DFT results

formula & space group & theory & result \\
\hline
Fe$_{3}$NiP$_{2}$ (iron nickel phosphide) & Pmc2$_{1}$ & PBE & highest spin magnetic moment among all atomic sites 2.030 μ_B \\
Ti-Mo-Ru-Co compound TiMoRu$_{3}$Co$_{3}$ & P$\bar{4}$m2 & PBEsol & ΔE$_{f}$ -0.13 eV per atom \\